{"formula": "ordered Cs0.2Na0.8H", "sg": "C2/m, No. 12", "xc": "SOGGA", "average high-frequency dielectric constant": 3.302, "orientationally averaged refractive index in the long-wavelength limit": 1.817}
{"formula": "Ba4BiSb3O10", "sg": "P1", "xc": "DFT (PBEsol)", "remark": "doubtful", "lattice parameter a [Å]": 6.002}
{"formula": "zinc-blende AlAs", "sg": "F-43m, No. 216", "case": "biaxially strained by +1% in the (111) plane, cell otherwise fixed", "xc": "GFN1-xTB (tight binding)", "strain energy per atom [meV per atom]": 2.051, "average of the two in-plane principal stresses (tension taken as positive) [GPa]": 1.488}
{"formula": "VCrC", "sg": "P3m1, No. 156", "xc": "r2SCAN meta-GGA", "density [g/cm3]": 6.259, "lattice parameter a [Å]": 2.851, "c lattice constant [Å]": 4.331, "⟨d_NN⟩ (V site, 3-fold coordination) [Å]": 2.005}
{"formula": "CuAl2-type FeGe2", "case": "[001] axis strained uniaxially by -0.8%", "xc": "DFT-LDA", "electronic density of states near the Fermi level (within about 0.2 eV) [states/eV per atom]": 0.541, "spin polarization near the Fermi level [%]": -25.85, "maximum local spin moment [μB]": 1.164, "strain energy per atom [meV per atom]": 0.712, "σ (uniaxial, tension positive) [GPa]": -2.223, "measured": "unstrained FeGe2 (I4/mcm): ordered moment = 1 μB (for Fe, 4.2 K, approximate)"}
{"formula": "Sn3NbGa2N2", "sg": "P3m1, No. 156", "xc": "AM05", "electronic density of states near the Fermi level (within about 0.2 eV) [states/eV per atom]": 0.431}
{"formula": "Ti2TaAl", "sg": "Fm-3m, No. 225", "xc": "rVV10", "average volume per atom [A^3/atom]": 17}
{"formula": "ordered KTa0.75Nb0.25O3", "sg": "Im-3m, No. 229", "xc": "HISS", "calculated direct gap E_g,dir [eV]": 4.100}